Calculated properties

r2SCAN+D4 predicts that MoTe6O6F30 in P-1, triclinic has a formation energy of -2.07 eV per atom.
r2SCAN meta-GGA gives a (110)-oriented CsCl-type GdRh surface an adsorption energy of whole CH4 in r2SCAN of -0.15 eV.